formula & symmetry & case & method & remark & result \\
\hline
HfN & Fm$\bar{3}$m & interstitial Sn & PBEsol on r2SCAN geometries & not checked against measurements; it pushes an atom of N off its site & dissolution energy of Sn, referenced to bulk Sn 13.19 eV \\
antipolar orthorhombic (Pbca) ZrO2 with Y on 6.25% of the cation sites and Mo on 3.12% of the cation sites & - & stress-free, one quasi-random Zr29Y2MoO64 cell & r2SCAN+rVV10 & not checked against measurements & shortest pseudocubic lattice parameter 5.044 Å; intermediate pseudocubic lattice constant 5.095 Å; longest pseudocubic lattice constant 5.267 Å \\
MgO & - & pair made of a vacancy on the Mg sublattice and Na on the Mg site, charge +1, spin 2, about C2v symmetry, nucleus: O with 5 Mg at 2.12 to 2.23 Å, 2.91 Å from the atom with the most spin, mean of 2 alike & DFT-HSE06 & - & N$_p$↑ − N$_p$↓ in the atom's PAW sphere 0.610 electrons \\
gas-phase dissociation MoCpMe(CO) → MoCpMe + CO & - & - & CCSD(T)//ωB97X-D3(BJ) & not checked against measurements; some of this molecule's thresholds have a large triples correction; a ground state's spin is unsure & bond dissociation energy D_0 1.52 eV \\
tetragonal (P42/nmc) HfO2 with Y on 9.38% of the cation sites and V on 9.38% of the cation sites & - & stress-free, one quasi-random Hf26Y3V3O64 cell & DFT-r2SCAN & not checked against measurements; the tetragonal cell is distorted, and is tetragonal only on average; the cell is held, and may deform if free & one third of the trace of the optical dielectric tensor 4.85 \\
rutile (TiO$_2$) & - & Ir on the Ti site, charge +2, spin 3/2, about D2h symmetry, nucleus: O with 3 Ti at 1.95 to 1.97 Å, 3.54 Å from the atom with the most spin, mean of 4 alike & DFT-HSE06 & - & ¹⁷O Fermi contact term -0.75 MHz; ¹⁷O anisotropic hfi parameter (A∥ − a)/2 0.38 MHz; C$_Q$(¹⁷O) 1.81 MHz; quadrupolar asymmetry parameter η$_Q$ 0.77; net spin within the atom's Voronoi cell 0.010 electrons; N$_p$↑ − N$_p$↓ in the atom's PAW sphere 0.009 electrons \\
monoclinic ZrO$_2$ & - & vanadium on the Zr site, charge -1, spin 1, about C1 symmetry, nucleus: O with 2 Zr at 2.03 to 2.11 Å and 1 V at 2.05 Å, 2.05 Å from the atom with the most spin & r2SCAN on HSE06 geometries & - & C$_Q$(¹⁷O) -1.90 MHz; net spin within the atom's Voronoi cell 0.028 electrons \\
gaseous GeMe3(OSiMe3) & - & name: trimethyl(trimethylsiloxy)germane & binary-encounter-Bethe (BEB) theory on G0W0 levels//ωB97X-D3(BJ) & not checked against measurements & total electron-impact ionization cross section at 70 eV 27.9 Å²; total electron-impact ionization cross section at 100 eV 26.8 Å²; total electron-impact ionization cross section at 200 eV 20.9 Å²; total electron-impact ionization cross section at 500 eV 12.1 Å²; total electron-impact ionization cross section at 1000 eV 7.27 Å² \\